Simulation summary

r²SCAN gives InHfTaC (P-6m2) (on the lattice of TaNbInC) an electron-phonon resistivity at 300 K of 25 micro-ohm cm.
r²SCAN gives NbVC2 (P-6m2) (on the lattice of TaNbC2) an electron-phonon resistivity at 300 K of 38 micro-ohm cm.
r²SCAN predicts that PdSbSe (Pmn21) has an electron-phonon resistivity at 300 K of 30 micro-ohm cm.
PBEsol predicts that ZnIr2Ti (P4/mmm) has an electron-phonon resistivity at 300 K of 9 micro-ohm cm.
PBEsol predicts that Zn4Au2Rh (I4/mmm) has an electron-phonon resistivity at 300 K of 16 micro-ohm cm.
r²SCAN gives L12 Pd3Au (Pm-3m) an electron-phonon resistivity at 300 K of 7 micro-ohm cm.
PBEsol predicts that MgHfNi4 (F-43m) has an electron-phonon resistivity at 300 K of 25 micro-ohm cm.
PBEsol predicts that InNb5 (P4/mmm) has an electron-phonon resistivity at 300 K of 25 micro-ohm cm.
r²SCAN predicts that SnCuY (P4/nmm) has an electron-phonon resistivity at 300 K of 30 micro-ohm cm.
PBEsol gives La2TeS (R3m) (on the lattice of Y2TeS) (remark: doubtful) an electron-phonon resistivity at 300 K of 25 micro-ohm cm.
PBEsol gives Al2ZnTi3 (Cmmm) an electron-phonon resistivity at 300 K of 25 micro-ohm cm.
r²SCAN gives RhMo2V3 (P4/mmm) an electron-phonon resistivity at 300 K of 33 micro-ohm cm.